Calculated properties

Task: estimate the DFT-r2SCAN result for Sr5La2Bi2MgAlO9 in Cmmm, no. 65.
Answer: width of the clear window above the lowest plasmon 1.16 eV, width of the hyperbolic range of photon energy 1.67 eV, chroma C* 37, lightness L* 41, redness a* 37 and yellowness b* 2